formula	symmetry	case	method	remark	hole mass (harmonic mean over directions) [m_e]
magnesium orthosilicate	P-3m1, No. 164	-	r2SCAN	-	3.386
InGaO3	Cm	+1.5% uniaxial strain along [010]	PBEsol	doubtful	3.464
GaB5N3Sb3	C2	-	PBE+D3(BJ)	-	0.263
ZrSiC2	Pm, No. 6	-	r2SCAN	-	0.559